r2SCAN+rVV10 run on GeSe2 in the amorphous state, reaction Se-Se + HBr → Se-Br + H-Se of one molecule with one Se-Se bond, at one 2.36 Å bond picked as typical, with the attacked Se bonded to 1 Ge and 1 Se, and the leaving Se to 1 Se and 1 Ge at an angle of 101° to the bond, with the molecule beside it, before it reacts (remark: a learned potential made the glass) finished: attacked-Se Bader charge = -0.22 e, partial charge (Bader) on the leaving Se = -0.24 e, net atomic charge of the molecule's Br from Bader analysis = -0.18 e, net atomic charge of the transferred H from Bader analysis = 0.17 e
r2SCAN+rVV10 run on As2Se3 in the amorphous state, reaction Se-Se + H2O → Se-OH + H-Se of one molecule with one Se-Se bond, at one 2.36 Å bond picked for a low transition state, with the attacked Se bonded to 1 Se and 1 As, and the leaving Se to 1 Se and 1 As at an angle of 99° to the bond, in the product (remark: a learned potential made the glass) finished: attacked-Se Bader charge = 0.31 e, partial charge (Bader) on the leaving Se = -0.09 e, net atomic charge of the molecule's O from Bader analysis = -1.08 e, net atomic charge of the transferred H from Bader analysis = -0.02 e